Cr$_{2}$TiSe$_{4}$ (space group Cm) by DFT (r2SCAN) -> maximum ρλ over the transport axes 161 ×10⁻¹⁶ Ω m², degree of transport spin polarisation 100 %
SrPdAl$_{5}$ (space group P4/mmm) by DFT (r2SCAN) -> maximum ρλ over the transport axes 30.9 ×10⁻¹⁶ Ω m²
Sc$_{3}$AgAl$_{3}$Sn$_{2}$ (space group P-62m) by DFT (r2SCAN) -> maximum ρλ over the transport axes 28.9 ×10⁻¹⁶ Ω m²
BaMg$_{3}$Rh$_{2}$ (space group Cmcm) by DFT (r2SCAN) -> maximum ρλ over the transport axes 38.3 ×10⁻¹⁶ Ω m²
Mg$_{3}$IrGa$_{3}$ (space group C2/m) by DFT (r2SCAN) -> maximum ρλ over the transport axes 30.4 ×10⁻¹⁶ Ω m²
Ca$_{3}$MgRh$_{8}$ (space group R3m) by DFT (r2SCAN) -> maximum ρλ over the transport axes 10.9 ×10⁻¹⁶ Ω m²
LaMgRu (space group C2/m) by DFT (r2SCAN) -> maximum ρλ over the transport axes 37.3 ×10⁻¹⁶ Ω m²
CaSc$_{2}$Ni$_{2}$ (space group P4/mbm) by DFT (r2SCAN) -> maximum ρλ over the transport axes 16.0 ×10⁻¹⁶ Ω m²